{"compound": "NdSe₂", "space_group": "P2₁/c, #14", "method": "r2SCAN meta-GGA", "remark": "4f levels left out", "calculated minimum direct energy gap [eV]": 0.90}
{"compound": "RhPd₃", "space_group": "I4/mmm, #139", "method": "r2SCAN meta-GGA", "maximum on-site magnetic moment [μB]": 1.31, "volume magnetization μ0M [T]": 0.51, "abs(P(EF)) [%]": 44, "energy of the lowest non-ferromagnetic order relative to the ferromagnetic state [meV per magnetic atom]": 113}
{"compound": "Zr₄CoAg", "space_group": "P4/mmm, #123", "system": "(001) facet", "method": "r2SCAN meta-GGA", "Ead of F using r²SCAN [eV]": -2.092}
{"compound": "RbNaS", "space_group": "P4/nmm", "method": "r²SCAN+rVV10", "bulk modulus B [GPa]": 26}
{"compound": "TiSnO₄", "space_group": "Cmmm, #65", "method": "r2SCAN meta-GGA", "V/N [Å3/atom]": 11.3}
{"compound": "TiRhAs", "space_group": "Pnma, #62", "system": "(101) facet", "method": "r2SCAN meta-GGA", "surface energy σ [J/m2]": 1.77}
{"compound": "NdBiOS₂", "space_group": "P4/nmm, #129", "method": "vdW-DF3-opt2", "E_form [eV atom⁻¹]": -1.81}
{"compound": "beta-BiAsO₄", "method": "an optimally tuned hybrid (PBE-based)", "tuned SR EXX fraction [%]": 24.8, "spread of the Wannier function used for tuning [Å²]": 0.96}
{"compound": "chalcopyrite BeGeAs₂", "method": "HSE06+D3", "calculated energy gap [eV]": 1.21}
{"compound": "Mg₃Ir₄Sn", "space_group": "Pmmm, #47", "method": "r2SCAN meta-GGA", "ρ_calc [g cm⁻³]": 13.09, "formation energy ΔEcp relative to the most competing phases [meV per atom]": 48, "cohesive energy (E_coh) [eV atom⁻¹]": 4.97, "density of states at the Fermi level [per eV per atom]": 0.28}
{"compound": "MnCo₂Ga₈", "space_group": "Cmmm, #65", "method": "r2SCAN meta-GGA", "lowest antisite pair formation energy [eV]": 0.55}
{"compound": "UWC₂", "space_group": "Pnma, #62", "method": "r2SCAN meta-GGA", "shear modulus G [GPa]": 154, "Young modulus [GPa]": 384}